With DFT-r2SCAN, we obtain for TiB<sub>2</sub> [P6/mmm] a bulk modulus (uniform strain with no internal relaxation) of 262 GPa.
With DFT-r2SCAN, we obtain for V [Im-3m] (remark: run without spin, though r2SCAN would give the crystal moments) a bulk modulus (uniform strain with no internal relaxation) of 194 GPa.